First-principles data

## cubic ZnPtNiSc (F4̄3m)
r2SCAN results
average Bader charge of Sc: 1.61 e
average Bader charge of Ni: -0.40 e
average Bader charge of Pt: -1.49 e
average Bader charge of Zn: 0.28 e

## CaPdSn6 (Amm2)
r2SCAN results
average Bader charge of Ca: 1.37 e
average Bader charge of Pd: -0.73 e
average Bader charge of Sn: -0.11 e

## orthorhombic CuAgTl₂Cl₅ (Cmc2₁)
r2SCAN+U+rVV10 results
average Bader charge of Tl: 0.79 e
average Bader charge of Ag: 0.68 e
average Bader charge of Cu: 0.80 e
average Bader charge of Cl: -0.61 e

## hexagonal Zn₃AuRh₂Zr₃ (P6̄2m)
r2SCAN results
average Bader charge of Zr: 1.62 e
average Bader charge of Rh: -1.65 e
average Bader charge of Au: -1.27 e
average Bader charge of Zn: -0.09 e

## tetragonal Ni₅GeB (P4/mmm)
r2SCAN results
average Bader charge of Ni: 0.01 e
average Bader charge of Ge: 0.23 e
average Bader charge of B: -0.28 e

## γ-CaP₂O₆
r2SCAN results
average Bader charge of Ca: 1.69 e
average Bader charge of P: 3.88 e
average Bader charge of O: -1.57 e

## tetragonal Ga₄PtIr₃La₂ (P4̄m2)
r2SCAN results
average Bader charge of La: 1.66 e
average Bader charge of Ir: -1.34 e
average Bader charge of Pt: -1.01 e
average Bader charge of Ga: 0.43 e

## LaY2Ag6 (P6/mmm)
r2SCAN results
average Bader charge of La: 1.40 e
average Bader charge of Y: 1.68 e
average Bader charge of Ag: -0.79 e

## NbMnAl (Imma)
r2SCAN results
average Bader charge of Nb: 0.48 e
average Bader charge of Mn: -1.20 e
average Bader charge of Al: 0.72 e

## rhombohedral Co₂MnLa (R3̄m)
r2SCAN results
average Bader charge of La: 1.34 e
average Bader charge of Mn: 0.11 e
average Bader charge of Co: -0.72 e

## monoclinic ZnIrLa₂ (P2₁/m)
r2SCAN results
average Bader charge of La: 1.28 e
average Bader charge of Ir: -1.91 e
average Bader charge of Zn: -0.66 e

## Ba2BiGa11O20 (Cm)
r2SCAN results
average Bader charge of Ba: 1.65 e
average Bader charge of Bi: 1.97 e
average Bader charge of Ga: 1.95 e
average Bader charge of O: -1.34 e

## trigonal Cr₆CN₂ (P3̄1m)
r2SCAN results
average Bader charge of Cr: 0.85 e
average Bader charge of C: -1.80 e
average Bader charge of N: -1.64 e

## tetragonal Zr₅B₂Te (I4/mcm)
r2SCAN results
average Bader charge of Zr: 1.07 e
average Bader charge of B: -1.77 e
average Bader charge of Te: -1.81 e

## cubic Y₃RbF₁₀ (Fm3̄m)
r2SCAN results
average Bader charge of Rb: 0.92 e
average Bader charge of Y: 2.41 e
average Bader charge of F: -0.82 e

## orthorhombic CuRbCl₃ (Pbcn)
r2SCAN+U+rVV10 results
average Bader charge of Rb: 0.88 e
average Bader charge of Cu: 1.01 e
average Bader charge of Cl: -0.63 e